4H-SiC (P6₃mc), defect pair of silicon-site vanadium and the carbon vacancy, 4H polytype, charge 0, spin 1/2, on the hexagonal site of C and the hexagonal site of Si, about Cs symmetry, nucleus: C with 4 Si at 1.87 to 1.89 Å, 3.46 Å from the atom with the most spin, mean of 2 alike; HSE06; isotropic ¹³C hyperfine coupling constant: -14.3 MHz; anisotropic ¹³C HFC A_aniso (A∥ = A_iso + 2A_aniso): -1.86 MHz; Voronoi atomic spin population ρ: -0.024 electrons; integrated s spin density inside the atomic PAW sphere: -0.002 electrons; integrated p spin density inside the atomic PAW sphere: -0.011 electrons
cubic C (Fd3̄m), defect pair of substitutional sulfur and interstitial hydrogen, charge 0, spin 1/2, about Cs symmetry, nucleus: C with 4 C at 1.54 to 1.57 Å, 2.8 Å from the atom with the most spin; r2SCAN on HSE06 geometries (remark: in a test radical the isotropic part was over 25% off the all-electron value); isotropic ¹³C hyperfine coupling constant: 19.0 MHz; anisotropic ¹³C HFC A_aniso (A∥ = A_iso + 2A_aniso): 0.53 MHz